DFT results

According to r2SCAN on HSE06 geometries, the C_i defect in 4H-SiC (space group P63mc, No. 186) (4H polytype, charge +1, spin 1/2, about C1 symmetry, nucleus: Si with 4 C at 1.83 to 1.88 Å, 2.58 Å from the atom with the most spin, mean of 2 alike) has a net spin on the atom (in its Voronoi cell) of 0.034 electrons. According to DD-PBE0 on HSE06 geometries, Ga on Si's site next to interstitial Fe in diamond cubic Si (space group Fd-3m) (charge +1, spin 2, about Cs symmetry, nucleus: Ga with 4 Si at 2.34 to 2.49 Å and 1 Fe at 2.43 Å, part of the defect, 2.43 Å from the atom with the most spin) has a net spin on the atom (in its Voronoi cell) of 0.095 electrons. According to r2SCAN on HSE06 geometries, the Cr_Si defect in β-Si3N4 (space group P63/m, No. 176) (charge -2, spin 2, about Cs symmetry, nucleus: Si with 4 N at 1.66 to 1.75 Å, 3.11 Å from the atom with the most spin, mean of 2 alike) has a net spin on the atom (in its Voronoi cell) of 0.018 electrons. According to HSE06, the Co_i defect in m-HfO2 (charge +1, spin 1, about Ci symmetry, nucleus: Hf with 7 O at 2.04 to 2.24 Å, 3.79 Å from the atom with the most spin, mean of 2 alike) has a net spin on the atom (in its Voronoi cell) of 0.002 electrons and a net d spin on the atom (in its PAW sphere) of 0.002 electrons. At the r2SCAN on HSE06 geometries level, the In_i defect in InP (charge +2, spin 1/2, about Td symmetry, nucleus: P with 5 In at 2.62 to 2.69 Å, 2.62 Å from the atom with the most spin, mean of 4 alike) shows a net spin on the atom (in its Voronoi cell) of 0.052 electrons. According to r2SCAN on HSE06 geometries, the Pt_i defect in α-quartz SiO2 (space group P3221, No. 154) (charge +1, spin 1/2, about C2 symmetry, nucleus: Pt with 2 O at 2.05 Å, part of the defect and with the most spin) has a net spin on the atom (in its Voronoi cell) of 0.764 electrons. According to PBEsol on HSE06 geometries, the Va_Si defect in zinc-blende Si0.5Ge0.5 (an ordered alloy, charge +1, spin 1/2, about C3v symmetry, nucleus: Ge with 4 Si at 2.40 to 2.41 Å, 4.0 Å from the atom with the most spin, mean of 3 alike) (remark: sensitive to the k-mesh) has a net spin on the atom (in its Voronoi cell) of 0.032 electrons.